Calculated properties

Calculations on the complex formed by B replacing Si and B replacing Si in α-quartz silica (P3₂21, No. 154) (charge -1, spin 1/2, about C1 symmetry, nucleus: O with 1 B at 1.44 Å and 1 Si at 1.60 Å, 2.39 Å from the atom with the most spin) with HSE06 hybrid DFT yield a ¹⁷O principal hyperfine coupling constant (smallest in magnitude) of -9.02 MHz, an oxygen-17 hyperfine interaction tensor eigenvalue with the middle absolute value of -9.40 MHz, an oxygen-17 hyperfine interaction tensor eigenvalue farthest from zero of -27.3 MHz and a core-polarization contribution to the ¹⁷O isotropic hyperfine coupling constant of 4.50 MHz.